We ran DFT (r2SCAN) on CsPrS2 (space group P63/mmc) (temperature: 300, carriers: electrons, doping: 19) and found that its AMSET-calculated n-type mobility at 300 K along the axis with the second-highest mobility is 24 cm2/V·s, its fraction of electron scattering due to polar phonons in the pure crystal at 300 K is 98 %, its Fröhlich scattering rate for electrons in the pristine material at 300 K is 144.7 per ps, its AMSET-calculated mobility at 300 K for an electron concentration of 10¹⁹ cm⁻³ is 46 cm2/V·s, its electrical conductivity at an electron concentration of 10¹⁹ cm⁻³ and 300 K (AMSET) is 74 S/cm and its peak n-type thermoelectric power factor S²σ at 300 K along the most favorable axis, from AMSET is 21.2 μW/(cm K²).